r2SCAN meta-GGA gives Cs2KLa3Te6 (C2/m) a mean distance between the lanthanum site and the 6 closest atoms of 3.263 Å.